CrS4Se2V2 (space group P3m1), (0001) biaxial strain, ε∥ = +2.25%, ε⊥ = 0 | rev-vdW-DF2 | density of electronic states g(E) within roughly 0.2 eV on either side of the Fermi level 0.468 states/eV per atom | spin polarization near EF -47.21 % | maximum local spin moment 0.740 μB | E_strain 11.17 meV/atom | ⟨σ∥⟩ (tension positive) 4.394 GPa
Cd5HgS4Te2 (space group P3m1) | BEEF-vdW | lowest optical phonon frequency at Γ (imaginary shown as negative) 16.16 cm-1
Au2F4Li (space group Fd-3m) | SevenNet-l3i5 (machine-learned potential) (remark: without LO-TO splitting) | highest phonon wavenumber at q = 0 (without LO–TO splitting) 422 cm-1
CoNi4Cu4In3 (space group P3m1), at 3 GPa | GGA-PBEsol | total magnetic moment per atom 0.2 μ_B/atom